Computed values

* Ga2Zr5N3 (space group R-3m): DFT-r2SCAN shear modulus of elasticity 107 GPa, Young's modulus (Y) 266 GPa